Calculated properties

At the PBEsol on HSE06 geometries level, substitutional Be on the Si site in 4H-SiC (4H host, h site of the Si sublattice, -1 charge state, spin-1/2, near-Cs symmetry) shows a net spin on all the Be atoms of 0.05 electrons, a net spin on all the C atoms of 0.88 electrons and a net spin on all the Si atoms of 0.08 electrons.
At the r2SCAN+rVV10 level, the band of the Si-O stretch of OH bonded to Si (mixed with the bend of OH bonded to Si; motion of the slab's own bonds; 6 modes per cell) at the reacting site before the step Mo(CO)6 → Mo(CO)5* + CO on OH-terminated α-cristobalite SiO$_{2}$(101) with 4.9 single Si-OH groups per nm² (1.6 nm² per periodic cell) (remark: not checked against measurements) shows an infrared intensity (per cell, field normal to the surface) of 470 km/mol.
At the r2SCAN on HSE06 geometries level, a complex of an O vacancy and substitutional Hf on the Al site in α-Al$_{2}$O$_{3}$ (charge 0, spin 1/2, about C1 symmetry, nucleus: O with 4 Al at 1.84 to 1.98 Å, 3.15 Å from the atom with the most spin) (remark: in a test radical the isotropic part was over 25% off the all-electron value) shows an isotropic ¹⁷O hyperfine coupling a of -26.0 MHz and an axial ¹⁷O hyperfine coupling b (A∥ = a + 2b) of -3.62 MHz.
At the PBEsol on r2SCAN geometries level, interstitial W in TiSi2 (space group Cmcm) (remark: not checked against measurements) shows a solution energy (against bulk W) of 4.61 eV.
According to HSE06 ΔSCF on r2SCAN+rVV10 geometries, an O atom (bonded to C, and to Hf of the surface) of intact adsorbed acetone on fluorinated monoclinic HfO$_{2}$($\bar{1}$11) surface (18.3 F/nm²) (at a coverage of 0.76/nm²) (remark: not checked against measurements; the surface is metastable, as it has a lower form; a bond of the surface opens) has a core-level O 1s binding-energy shift (relative to O bonded to C in gaseous acetone) of 1.67 eV.
At the LAK with a full core hole on r2SCAN geometries level, an O atom (neighbours Ga at 1.87 Å (which has 4 O), Zn at 1.97 Å (4 O), Zn at 2.07 Å (5 O), In at 2.36 Å (6 O)) in a-InGaZnO (In:Ga:Zn = 2:2:1) (quenched structure 7, no defects, broadening of 1 eV, energy axis shifted so the ZnO peak matches experiment) (remark: not checked against measurements; a learned potential made the glass) shows a peak cross-section of the O K-edge absorption (1st of 2 peaks) of 1.13 Mb and a peak cross-section of the O K-edge absorption (2nd of 2 peaks) of 1.27 Mb.
According to r²SCAN, an O atom (bonded to 1 In and 2 Ga; 3.31 Å from the defect) at an O vacancy with one H 2.8 Å away (charge -1; as H on metal; the missing O was bonded to 3 Ga; the metals nearest to the vacant site are Ga at 1.5 Å, Ga at 1.7 Å, Ga at 2.2 Å, Ga at 3.2 Å and Ga at 3.3 Å) in amorphous In-Ga oxide (In:Ga = 1:5) (remark: such values missed their lab check; a learned potential made the glass; metals trap two of the electrons, and in HSE06 such forms are almost never as stable as charge +1) has a quadrupole coupling C_Q of ¹⁷O of 6.62 MHz and a field-gradient asymmetry η of 0.26.
According to ωB97M-V/SMD//B3LYP-D4, the breaking of the Al-N bond in a cluster model of AlN, Al(OH)F(H$_{2}$O)-NHAl(OH)$_{2}$(H$_{2}$O), on reaction with OH⁻ in the aqueous phase (3 additional explicit water molecules, 1 M etchant, hydrolysis) (remark: this method missed its lab check; the change with temperature is unreliable; the metal has fewer neighbors than in many solids, so may react far more easily than its film; the metal may hold too few waters; ωB97M-V's barriers on metals are below measured ones; forms with a further bridge, which can be much lower, were left out) has a Gibbs energy barrier at 80 °C (largest rise from the reactants or any minimum reached first) of 46.8 kJ/mol and a log10 of the Eyring rate per bond in s⁻¹ (80 °C, 1 mol/L of etchant) of 5.9.